Computed values

Crystal, Symmetry, Theory, Result
Rb2K2ZnP2, R-3m, hybrid DFT (HSE06), computed Eg^dir 1.647 eV
WMoCo3Al3, Pmm2, DFT (r2SCAN), DOS within ~0.2 eV of EF 0.415 states/eV per atom; spin polarisation of the electronic states near the Fermi level -4.11 %; largest local magnetic moment (spin contribution) 1.890 Bohr magnetons